Simulation summary

Formula, Symmetry, Theory, Volume per atom [Å³ per atom]
monoclinic C₁₆H₁₂Te₂, P2₁, r2SCAN+D3(BJ)-ATM, 11.9
orthorhombic CuSi, Immm, OFR2, 13.7